Calculated properties

With DFT (LDA), we obtain for a free-standing 2D crystal of TaV$_{3}$Te$_{8}$ (space group R$\bar{3}$m, no. 166) (1 layer thick) an E$_{vac}$ − E$_{F}$ of 4.94 eV. Calculations on the (110) face of BaGa$_{2}$Si$_{2}$ (space group Cmcm, no. 63) (11.9-Å-thick slab) with DFT-PBEsol yield an E$_{vac}$ − E$_{F}$ of 3.09 eV. Calculations on the (110) face of TiTaIr$_{2}$ (space group P4/mmm, no. 123) (6.1-Å-thick slab) with r2SCAN+SOC yield an E$_{vac}$ − E$_{F}$ of 4.56 eV. With optB88-vdW, we obtain for the (010) face of LaFe$_{2}$C$_{2}$ (space group Fddd, no. 70) (4.3-Å-thick slab) an E$_{vac}$ − E$_{F}$ of 2.76 eV. With DFT-PBEsol, we obtain for the (100) face of CoNiSi$_{4}$ (space group Pmmn, no. 59) (7.5-Å-thick slab) an E$_{vac}$ − E$_{F}$ of 5.06 eV. Calculations on the (10$\bar{1}$0) face of LaPt$_{4}$Zn$_{2}$Al (space group R$\bar{3}$m, no. 166) (3.7-Å-thick slab) with DFT (r2SCAN) yield an E$_{vac}$ − E$_{F}$ of 3.54 eV. Calculations on the (0001) face of Pd$_{3}$Cu (space group P6$_{3}$/mmc, no. 194) (4.4-Å-thick slab) with DFT (r2SCAN) yield an E$_{vac}$ − E$_{F}$ of 5.10 eV. With DFT-PBEsol, we obtain for the (110) face of V$_{8}$Co (space group I4/mmm, no. 139) (12.3-Å-thick slab) an E$_{vac}$ − E$_{F}$ of 4.92 eV. Calculations on a free-standing 2D crystal of HfNb$_{2}$Se$_{6}$ (space group C2/m, no. 12) (1 layer thick) with HSE06+D3(BJ) yield an E$_{vac}$ − E$_{F}$ of 5.34 eV. Calculations on the (100) face of YTiGe (space group I4/mmm, no. 139) (8.0-Å-thick slab) with r2SCAN+rVV10 yield an E$_{vac}$ − E$_{F}$ of 3.59 eV. With DFT-PBEsol, we obtain for a (10-10) film of VNi3 (about 8 Å thick, with Cu for the outermost Ni) an E$_{vac}$ − E$_{F}$ of 4.83 eV. With SG4, we obtain for the (100) face of ScRhAu$_{2}$ (space group I$\bar{4}$m2, no. 119) (6.1-Å-thick slab) an E$_{vac}$ − E$_{F}$ of 4.12 eV.